DFT results

Calculations on HfTiGa4Al6 (I-42m) with PET-OMAD-S (machine-learned potential) (remark: doubtful: the cell and its end members may not have kept one structure) yield an energy of mixing from HfGa2Al3 and TiGa2Al3 in the P-4m2 structure of 5.945 meV/atom.